Computed values

At the DFT (PBEsol) level, a 2D form of NbSnS₄ (+1.5% uniaxial strain in its plane, at right angles to a shortest lattice vector) shows an in-plane strain perpendicular to the loading direction of -0.314 %.

At the DFT (PBE) level, a sheet of SnHgTeSe (-1.5% uniaxial strain in its plane, at right angles to a shortest lattice vector) shows an in-plane strain perpendicular to the loading direction of 0.810 %.

According to DFT-LDA, a 2D form of NiSnO₂Cl₂ (+0.75% uniaxial strain along a shortest lattice vector) (remark: doubtful) has an in-plane strain perpendicular to the loading direction of -0.113 %.

According to DFT (PBEsol), a 2D form of MnFeBr₄ (+4% uniaxial strain in its plane, at right angles to a shortest lattice vector) has an in-plane strain perpendicular to the loading direction of -0.918 %.